Simulation summary

the reaction AlCl3* → AlCl2* + Cl* on Al/Sc-terminated Al3Sc(111) precovered with 2.5 Me-amd per nm², 2.03 nm² cell, Me-amd: N,N'-dimethylacetamidinate by harmonic transition-state theory on RPBE//rev-vdW-DF2 (remark: the saddle has no imaginary mode on a rigid slab; the layer rearranges into a higher form than its reference, and a lower one may exist; may be too fast, as any rise to the separated fragments isn't counted) → log10 γ (reaction probability per gas-phase collision with the surface, no blocking by the layer, 300 °C) -6.3
surface reaction NH₃* + Cl* → NH₂* + HCl* on the Al-terminated NiAl(100) surface by r²SCAN+rVV10//rev-vdW-DF2 (remark: the same calculation in rev-vdW-DF2 missed its lab check; a lower minimum lies just before the saddle; a reactant or product has no intact minimum) → activation energy E_a (reference: reactants adsorbed separately) 1.85 eV
amorphous gallium-zinc oxide (1:1 Ga:Zn), Zn atom (bonded to 4 O; to 3 O without the defect; 3.58 Å from the defect) at an O vacancy (charge +2; the missing O was bonded to 2 Ga and 1 Zn; nearest metals Zn at 2.0 Å, Ga at 2.2 Å, Ga at 2.9 Å, Zn at 3.3 Å and Ga at 3.5 Å) by DFT (r2SCAN) (remark: such values missed their lab check; a learned potential made the glass) → ⁶⁷Zn NMR quadrupolar coupling parameter C_Q 42.6 MHz, asymmetry parameter of the nuclear quadrupole interaction 0.35
amorphous In-Ga-Zn oxide (In:Ga:Zn = 2:3:1), H atom (of a hydroxyl; nearest O at 0.971 and 2.47 Å; its O has Ga at 2.18 Å (which has 5 O), In at 2.21 Å (6 O), In at 2.45 Å (4 O)) at interstitial H (charge -1; as a hydroxyl; nearest metals Ga at 2.5 Å, In at 2.7 Å, Ga at 2.9 Å, In at 2.9 Å and Ga at 3.1 Å) by HSE06 on r²SCAN geometries (remark: such values missed their lab check, which had only other elements; a learned potential made the glass; metals trap two of the electrons, and in HSE06 such forms are almost never as stable as charge +1) → electric quadrupole coupling constant C_Q of the ²H nucleus 0.293 MHz, asymmetry parameter of the nuclear quadrupole interaction 0.01
α-cristobalite SiO2(101) with 4.9 single silanols per nm², band of the torsion of OH bonded to Si (one mode per cell) at the reacting site before the step Hf-O-H* + InMe3 → Hf-O-InMe2* + CH4 (earlier: HfCl4 binds at O-H and loses Cl as HCl, then H2O replaces the grafted group's Cl with OH, releasing HCl (three times)), 1.6 nm² cell by rev-vdW-DF2 (remark: not checked against measurements) → out-of-plane IR intensity per cell 25 km/mol
4H-carborundum in P6₃mc, no. 186, C–S complex (C(Si)–S(C)), 4H, q = +1, Cs symmetry by PBEsol at r²SCAN's lattice → mean separation of the defect's carbon atom from 3 neighbouring carbon atoms 1.563 angstrom
Ti–O bond cleavage by H₃PO₄ in the titanium silicate cluster model TiF₃-OSi(OH)₃ in aqueous solution, 3 extra explicit H2O, [etchant] = 1 M, incoming ligand coordinates to the metal first by B3LYP-D4/C-PCM (remark: this method missed its lab check; the metal has fewer neighbors than in many solids, so may react far more easily than its film; the metal may hold too few waters; ωB97M-V's barriers on metals are below measured ones; forms with a further bridge, which can be much lower, were left out) → G(top) − G(bottom) at 25 °C for the two points that set the ωB97M-V barrier 40.5 kJ/mol
tantalum disilicide (TaSi₂) in P6₂22, no. 180, freestanding 2.4-nm-thick (0001)-oriented thin film, 11 atomic layers thick, [112̄0] transport direction, T = 300 K by RPBE on rescaled r²SCAN geometries (remark: not checked against measurements) → ballistic conductance per unit width at E − E_F = -0.2 eV 12.9 G₀/nm, ballistic conductance per unit width at E − E_F = -0.1 eV 14.1 G₀/nm, ballistic conductance per unit width at E − E_F = +0.1 eV 12.8 G₀/nm, ballistic conductance per unit width at E − E_F = +0.2 eV 12.2 G₀/nm
I-terminated Si(100)-(2×1) (one I per dimer atom), etch step (*Si)2(*SiI)SiI + H2O(g) + H2O(g) → (*Si)2(*SiI)Si(OH) + HI(g) + H2O(g) (H2O replacing I, with a second H2O as the proton's relay), lateral cell size: 1.18 nm² by HSE06-D3(BJ)//r²SCAN+rVV10 (remark: includes the strain of a crowded layer; its k-points omit Γ, so the gap may be too wide) → bottom of the slab's unoccupied states relative to vacuum at the end of the step, with any evolved gas removed -3.99 eV
bare AlN(101̄0) surface, ordered monolayer of the thiol C11H25NS (R-SH → RS* + H*, R = 11-aminoundecyl, H* on a surface anion) by optB88-vdW on rev-vdW-DF2 geometries (remark: not checked against measurements; a small difference, which magnifies errors) → differential reaction energy per molecule from 2.59 to 3.24 molecules/nm² (negative = favorable) -4.4 eV, differential reaction energy per molecule from 3.24 to 4.32 molecules/nm² (negative = favorable) -4.5 eV
HfO2 in Pca21, C on O's site next to interstitial H, charge 0, spin 1/2, on the O site with 3 Hf at a mean 2.10 Å, about C1 symmetry, nucleus: H with 1 C at 1.10 Å and 3 Hf at 2.41 to 2.55 Å, part of the defect, 1.1 Å from the atom with the most spin by PBEsol on HSE06 geometries (remark: this charge is never the stable one; the electron may be partly the host's own) → A_iso(¹H) -11.6 MHz, axial component b of the ¹H hyperfine tensor (with A∥ = a + 2b) -14.5 MHz, ∫(ρ↑ − ρ↓) dV over the atom's Voronoi cell 0.054 electrons
CoCp(CO)2 adsorbed on fluorinated bixbyite Y2O3(111), with 3.1 bridging F per nm², molecular adsorption, coverage 0.52 nm⁻² by r²SCAN+rVV10 → shortest Co-Y bond length between adsorbate and surface 3.13 angstrom, shortest C-Y bond length between adsorbate and surface 2.73 angstrom, shortest O-Y bond length between adsorbate and surface 2.35 angstrom, shortest C-O bond length between adsorbate and surface 1.36 angstrom, maximum change in Co–C bond length upon adsorption 0.152 angstrom, maximum change in C–O bond length upon adsorption 0.088 angstrom
molybdenum monocarbide (MoC) in P6̄m2, no. 187, Au diffusing by the vacancy mechanism, on the C sublattice, in a pair with one C vacancy by DFT (r2SCAN) (remark: not checked against measurements; the host rearranges differently round the pair and the lone vacancy) → binding energy of the solute–vacancy pair (positive values mean binding) 0.87 eV
amorphous In-Ga-Zn oxide (In:Ga:Zn = 4:1:1), In atom (neighbours O at 2.04, 2.08, 2.15, 2.17 and 2.19 Å; nearest metal Ga at 2.99 Å; 4.38 Å from the defect) at an O vacancy with one H 3.5 Å away (charge 0; as H on metal; the missing O was bonded to 2 In, 1 Ga and 1 Zn; the metals nearest to the vacant site are Zn at 1.9 Å, In at 1.9 Å, Zn at 2.7 Å, In at 2.7 Å and In at 3.5 Å) by DFT (r2SCAN) (remark: not checked against measurements; a learned potential made the glass; it may ionize in a larger cell; this method's Ga and In couplings were 30 to 70% too small in two measured radicals; the isotropic part lacks core polarization; this form is never the stable one in HSE06) → A_iso(¹¹⁵In) 67.7 MHz, weakest principal hyperfine coupling to the indium-115 nucleus 66.4 MHz, middle eigenvalue of the In-115 hyperfine matrix (ordered by magnitude) 66.6 MHz, largest-magnitude principal value of the ¹¹⁵In hyperfine tensor 70.1 MHz
outward B diffusion at NbSi₂(101̄2) (Si-terminated), 1.0 × 10¹⁴ B atoms/cm², migration from the most favorable site 2.15–4.3 Å deep to the most favorable one no deeper than 2.15 Å by BEEF-vdW + harmonic transition-state theory on rescaled rev-vdW-DF2 geometries and vibrations (remark: not checked against measurements; the saddle leads to a state with a displaced host atom) → log10 of the rate coefficient in 1/s at 200 °C -1.0, log10 of the rate coefficient in 1/s at 300 °C 1.5, log10 of the rate coefficient in 1/s at 400 °C 3.3
polar Pca2₁ phase of ZrO₂ with 6.25 cat.% La and compensating vacancies on 1.56% of O sites, (001) film, +1% biaxial strain, one Zr₃₀La₂O₆₃ SQS by r²SCAN+rVV10 → mean net Bader charge of Zr 2.69 e